DFT results

Q: What does LAK + Boltzmann transport with a constant mean free path give for PtSrSb [P-6m2] (r²SCAN geometry) (remark: not checked against measurements; without dispersion, so weakly bound layers or chains may lie too far apart)?
A: The transverse ordinary magnetoresistance Δρ/ρ_0 (three-axis mean, B × mean free path = 100 T·nm) is 0.13 %, the transverse ordinary magnetoresistance Δρ/ρ_0 (three-axis mean, B × mean free path = 1000 T·nm) is 8.1 %, the orbital contribution to the longitudinal magnetoresistance at Bλ = 100 T nm, averaged over x, y and z is 0.033 % and the orbital contribution to the longitudinal magnetoresistance at Bλ = 1000 T nm, averaged over x, y and z is 2.0 %.